{"formula": "SrRhNi", "sg": "#74", "xc": "DFT-PBEsol", "remark": "without LO-TO splitting", "ω_max(Γ) [cm^-1]": 214}
{"formula": "PbZn3Se2Te2", "sg": "#160", "xc": "DFT (LDA)", "directional harmonic mean hole mass ⟨1/m_h*⟩⁻¹ [m0]": 0.365}